otherwise H-passivated (110) surface of Si, band of the rock of NH2 bonded to Si (one mode per cell) at the reacting site after the step NH3(g) → NH2* + H* (at two bonded surface atoms (bare Si and bare Si)), 1.3 nm² surface cell
functional: PBEsol
remark: not checked against measurements; the product may have lower forms
IIR per cell (E ⊥ surface): 0.0 km/mol